Computed values

1. ordered Al₀.₅Ga₁.₅GeO₅ [No. 8]: TM (remark: doubtful: it includes the strain energy of another functional's geometry) energy of mixing from Ga2GeO5 and Al2GeO5 in the Cmcm structure 4.629 meV/atom